{"compound": "adsorbed HI on Ni–Si-terminated NiSi(010) (lattice constants ordered b < a < c)", "method": "rev-vdW-DF2", "adsorption-induced change in zero-point energy [eV]": 0.03, "sum of net atomic Bader charges over the adsorbate [e]": 0.05, "work-function difference between the surface with and without the adsorbate, one adsorbate per 1.16 nm² [eV]": -0.41, "harmonic ν_max of the adsorbate [cm⁻¹]": 1991}
{"compound": "gas-phase dissociative ionization e⁻ + Mg(NMe2)(OH) → Mg(NMe2) + OH⁺ + 2 e⁻", "method": "ωB97M-V//ωB97X-D3(BJ)", "remark": "not checked against measurements", "thermodynamic energy threshold E_thr at 0 K [eV]": 17.69}